Simulation summary

## CoTiZr₄ (No. 124)
DFT (r2SCAN) results
reflectivity at 450 nm: 57 %
reflectivity at 550 nm: 57 %
reflectivity at 633 nm: 59 %
reflectivity at 650 nm: 59 %

## In₂Mg (No. 10)
DFT (r2SCAN) results
reflectivity at 450 nm: 88 %
reflectivity at 550 nm: 88 %
reflectivity at 633 nm: 88 %
reflectivity at 650 nm: 88 %

## Ti3Zn4Ga2 (C2/m)
DFT (r2SCAN) results
reflectivity at 450 nm: 40 %
reflectivity at 550 nm: 42 %
reflectivity at 633 nm: 48 %
reflectivity at 650 nm: 49 %

## Ga₂YLa (No. 38)
DFT (r2SCAN) results
reflectivity at 450 nm: 48 %
reflectivity at 550 nm: 50 %
reflectivity at 633 nm: 49 %
reflectivity at 650 nm: 48 %